[rev-vdW-DF2] elementary step Si₃H₈* → SiH₃SiHSiH₃* + H* on tetragonal MoSi₂(112) (Si termination) with (CH₃)₃CN pre-adsorbed at 2.4 per nm², 1.65 nm² cell (remark: this method missed its lab check on clean surfaces' barriers; the layer rearranges into a higher form than its reference, and a lower one may exist; the barrier may be too low, as DFT didn't follow the whole path): reverse activation barrier from the separately adsorbed products = 1.63 eV
[HSE06] Si₂CN₄ (silicon carbodiimide nitride) (Aea2), Ag_Si: zero phonon line (hole capture at charge -3) = 3.59 eV, relaxation energy (hole capture at charge -3) = 0.68 eV, mean phonon energy (hole capture at charge -3) = 93 meV, classical barrier to nonradiative capture (hole capture at charge -3) = 3.14 eV, emission peak if radiative (hole capture at charge -3) = 2.91 eV, emission width at 300 K (hole capture at charge -3) = 0.61 eV
[B3LYP-D4/C-PCM with no outer waters] [As(H₃SiO₄)₂(OH)]⁰(aq), trigonal pyramidal, singlet, ligand bound by 2 O, protonated at O ×6; ligand, in any protonation state: silicate: shortest bond length from As to the ligand's O = 1.800 Å, longest bond length from As to the ligand's O = 1.827 Å, bond length from As to hydroxide = 1.819 Å
[r2SCAN on HSE06 geometries] monoclinic gallium(III) oxide, Zn_Ga-In_Ga associate, charge 0, spin 1/2, on the Ga site with 4 O at a mean 1.84 Å and the Ga site with 6 O at a mean 2.00 Å, about Cs symmetry, nucleus: Ga with 6 O at 1.92 to 2.08 Å, 2.05 Å from the atom with the most spin, mean of 2 alike (remark: the isotropic part lacks core polarization; in a test radical the isotropic part was over 25% off the all-electron value): isotropic ⁶⁹Ga hyperfine coupling a = -50.2 MHz, axial ⁶⁹Ga hyperfine coupling b (A∥ = a + 2b) = -0.91 MHz
[HSE06] cubic yttria (Ia3̄), Ge_Y, on the Y site with 6 O neighbours at a mean 2.28 Å, net spin 0 μB at charge -1 and 1 μB at charge -2, in a metastable form at charge -1 (remark: such values missed their lab check): relaxation energy (charge -1, from the geometry of charge -2) = 1.52 eV
[HSE06] 4H-silicon carbide (P6₃mc), Nᵢ-S_C associate, 4H polytype, charge 0, spin 1/2, on the hexagonal site of C, about C1 symmetry, nucleus: C with 4 Si at 1.86 to 1.90 Å, 1.86 Å from the atom with the most spin (remark: this charge is never the stable one): net spin on the atom (in its Voronoi cell) = 0.030 electrons, net s spin on the atom (in its PAW sphere) = 0.004 electrons, net p spin on the atom (in its PAW sphere) = 0.006 electrons
[r2SCAN] Mo₃Si (trimolybdenum silicide) (Pm3̄n), bound Cl–vacancy pair, with the vacancy on the Si site,, Cl next to 12 Mo: Bader charge of Cl = -0.81 e, Bader volume of Cl = 14.7 Å³
[rev-vdW-DF2] solid V(C11H21Si2)2 (C11H21Si2 has SMILES C[Si](C)(C)c1cc[c-]([Si](C)(C)C)c1), molecular crystal, space group C2/c, 2 formula units per primitive cell: density = 1.140 g/cm³, lattice constant along the unique axis = 17.624 Å, lowest optical phonon wavenumber at Γ = 19 cm-1